Calculated properties

When the reaction Ru(EtCp)(dmpd)* + H* → Ru(EtCp)* + Hdmpd* on Ru(0001) (Hdmpd: 2,4-dimethyl-1,3-pentadiene, dmpd: 2,4-dimethylpentadienyl) is calculated with harmonic transition-state theory on r2SCAN+rVV10//rev-vdW-DF2 (remark: the same calculation in rev-vdW-DF2 missed its lab check on barriers; an adsorbed state has a lower form, perhaps behind a barrier; the path may rise further; only an estimate, as no saddle converged), the log10 of the forward rate constant in s⁻¹ (200 °C, per site at unit coverages) is 0.9, the log10 of the forward rate constant in s⁻¹ (300 °C, per site at unit coverages) is 2.8 and the log10 of the forward rate constant in s⁻¹ (400 °C, per site at unit coverages) is 4.2.
When N2H4(ads) → NH2NH(ads) + H(ads) on the Mo(110) surface is calculated with harmonic transition-state theory on r2SCAN+rVV10//rev-vdW-DF2 (remark: the same calculation in rev-vdW-DF2 missed its lab check on barriers), the log10 of the forward rate constant in s⁻¹ (200 °C) is 8.1, the log10 of the forward rate constant in s⁻¹ (300 °C) is 8.9, the log10 of the forward rate constant in s⁻¹ (400 °C) is 9.5, the log10 of the backward rate constant in s⁻¹ (300 °C, per site at unit coverages) is -3.5 and the log10 of the reaction probability per collision from the gas (300 °C) is 0.0.